Simulation summary

We ran HSE06 hybrid DFT on a (11-20)-oriented film of SnPdSe2 (thickness ≈ 8 Å, indices referred to the ordered cell, Ge substituted for the outermost Sn) and found that its density of electronic states g(E) within roughly 0.2 eV on either side of the Fermi level is 0.389 states/eV per atom.
We ran HSEsol on a sheet of NbTeSeI2 [C2/m] (1 layer) and found that its E_vac − E_VBM is 5.5 eV.
We ran DFT (PBEsol) on monoclinic Hg2CdS3 [No. 8] and found that its a-axis lattice constant is 7.172 Å, its lattice constant b is 12.43 Å and its cell parameter along the c axis is 4.148 Å.
When Pt substituting for Rh in a sheet of RhAlCl6 (1 in 4) is calculated with r2SCAN meta-GGA, the E_vac − E_CBM is 5.3 eV.
When a germanium-for-phosphorus substitution (site 1 of 2) in orthorhombic Ga4NP3 [No. 25] (1/12 substitution) is calculated with r2SCAN meta-GGA, the a-axis lattice constant is 3.664 Å, the lattice constant b is 7.465 Å, the cell parameter along the c axis is 5.223 Å, the average distance from the dopant site to its 4 nearest neighbors is 2.373 Å and the per-atom volume change ΔV/V0 is 0.785 %.
We ran HISS+SOC on a (110)-oriented film of CaBa2TeO6 (~12 Å thick) and found that its E_vac − E_CBM is 2.4 eV.
When a (001)-oriented surface of orthorhombic InCo2Y [No. 51] (21.2 Å thick layer) is calculated with PBEsol+DMFT, the maximum long-time d-shell magnetic moment in the paramagnetic phase is 0.725 μB, the largest instantaneous d-shell moment m_inst is 1.563 μB and the quasi-particle mass in units of the bare band mass is 1.883.
When neutral antisite cadmium on the zinc sublattice (site 3 of 5) in trigonal Zn5CdMg2O8 [No. 156] (supercell size: 64 atoms) is calculated with HSE06 hybrid DFT, the calculated maximum gap around the Fermi energy is 1.575 eV and the calculated E_LUMO − E_HOMO is 1.575 eV.
When a (001)-oriented surface of orthorhombic YbCsI3 [No. 62] (12.5 Å thick layer) is calculated with DFT (PBEsol), the mean NN distance is 3.167 Å, the separation of the film's two opposite outermost atomic planes is 11.71 Å and the minimum interatomic distance is 2.943 Å.
When the (100) surface of CaAl2Se4 [I422] (14.9 Å film) is calculated with WC, the calculated direct gap Eg,dir is 2.705 eV.
We ran PBEsol+D3 on monoclinic PbSnLi4S4Se2 [No. 8] (remark: doubtful: it includes the strain energy of another functional's geometry) and found that its formation energy referenced to the Cmc21 phases of Li2SnS2Se and Li2PbS2Se is -0.210 meV atom⁻¹.
When monoclinic In6Cu4IrCo [No. 12] is calculated with r2SCAN meta-GGA, the heat of formation is 0.1 eV per atom.